| compound | space group | theory | remark | energy of mixing from MgLa2 and MgCd2 in the I4/mmm structure [meV/atom] |
|---|---|---|---|---|
| MgLaCd | #63 | PET-OMat-S (machine-learned potential) | doubtful: the cell and its end members may not have kept one structure | -162.4 |
| Mg₂La₃Cd | #38 | r2SCAN meta-GGA | doubtful: the cell and its end members may not have kept one structure | -65.73 |